DFT results

crystal, space group, system, theory, electron affinity (EA) [eV]
GeHfO4(010) surface, "P21/m, No. 11", 7.8 Å thick layer, GGA-PBE, 3.06